First-principles data

PET-OMat-S (machine-learned potential) run on PbZrBa2O6 (No. 225), -3% (001) biaxial strain, out-of-plane dimension fixed finished: energy relative to the unstrained cell = 29.57 meV/atom, mean in-plane stress, positive in tension = -11.01 GPa
GGA-PBE run on AlScP2 (No. 156), under an applied pressure of 1 GPa (remark: without LO-TO splitting) finished: highest zone-center phonon frequency = 387 cm⁻¹
GGA-PBEsol run on Na2HfMoO6 (R3), +1% uniaxial strain along [1-100] (remark: doubtful) finished: mean electron effective mass = 0.60 electron masses
GGA-PBEsol run on Zn2MgO3 (No. 119) finished: formation energy = -1.89 eV per atom
GGA-PBE run on MgSn5O6 (Cm) finished: mean electron effective mass = 0.32 electron masses
GGA-PBE run on K4OI2 (No. 139), (100) plane strained biaxially by +1% finished: volume = 36.9 Å³ per atom
GGA-PBE run on cubic perovskite SrCoO3 (Pm-3m), spins alternating (110) planes finished: density = 5.663 g/cm³, mean distance to the nearest neighbour = 2.071 Å [experimental value: SrCoO3 (perovskite, Pm-3m): density 5.605 g/cm³ (from unit-cell volume)]
GGA-PBEsol run on Si2CGe (No. 156), (0001) plane strained biaxially by +2% finished: lattice constant a = 3.560 Å, lattice constant c = 5.904 Å, density = 3.607 g/cm³, mean distance to the nearest neighbour = 2.062 Å, shortest distance from Ge to its first shell of neighbours = 2.145 Å, longest distance from Ge to its first shell of neighbours = 2.145 Å